First-principles data

CoNiB$_2$ [Pmc2$_1$] by SevenNet-l3i5 (machine-learned potential) => E$_f$ -0.34 eV/atom
Mn$_4$Rh$_4$Ir$_3$PtSi$_4$ [P-43m] by MACE-MPA-0 (machine-learned potential) => E$_f$ -0.50 eV/atom